L11 PtCu (space group R-3m), (01-12) surface by r²SCAN → r2SCAN molecular adsorption energy of CH<sub>4</sub> -0.08 eV, final-state energy for CH<sub>4</sub> dissociation onto adjacent sites (r2SCAN) -0.03 eV
Rh<sub>3</sub>In<sub>4</sub>Ge<sub>3</sub> (rhodium indium germanide) (space group R-3m, no. 166) by r²SCAN → computed band gap E<sub>g</sub> 0.00 eV
gallium-doped GeO<sub>2</sub> with a dopant concentration of 10^19.3 cm⁻³, grown at 1300 °C with anion share 1 and a hydrogen partial pressure of 10^0 bar by our DFT code (r²SCAN) (remark: hydrogen from H2 or its compound with the anion, whichever gives it the lower chemical potential) → acceptor ionization energy 0.112 eV
10^15.5 cm⁻³ Mg-doped GaN from growth at 900 °C and anion share 1 by VASP (PBEsol) → acceptor ionization energy 0.218 eV
ilmenite NaSbO3 (space group R-3) by r²SCAN → shallow-donor binding energy in the hydrogenic effective-mass approximation 144.02 meV, effective Bohr radius of a hydrogenic donor 7.1 Å, static permittivity ε<sub>s</sub> in the screened Coulomb potential of a point charge 7.3
10^19.8 cm⁻³ Zr-doped WSe<sub>2</sub> from growth at 1100 °C and anion share 0.76 by VASP (PBEsol) (remark: in holes, at the solubility limit) → log10 of the maximum achievable doping in cm⁻³ 18.11
KCuNb<sub>2</sub>O<sub>6</sub> (potassium copper niobium oxide) (space group C2/m, no. 12) by r²SCAN → atomic volume 15.0 Å3/atom
chalcopyrite lithium aluminum telluride by r²SCAN → E<sub>f</sub> -0.86 eV atom⁻¹